Computed values

compound; case; theory; remark; ²H NMR quadrupolar coupling parameter C_Q [MHz]; quadrupolar asymmetry
melt-quenched amorphous InGaZnO₄ (quench rate 3 K/ps); "H atom (neighbours In at 1.81 Å (which has 3 O), In at 1.92 Å (5 O); nearest O at 2.71 and 2.78 Å) at an O vacancy holding two H (charge 0; as two H on metals; the missing O was bonded to 2 In and 1 Zn; nearest metals In at 2.0 Å, In at 2.1 Å, Zn at 2.2 Å, Ga at 2.9 Å and Zn at 3.3 Å)"; LAK on r²SCAN geometries; "such values missed their lab check, which had only other elements; a learned potential made the glass"; 0.077; 0.10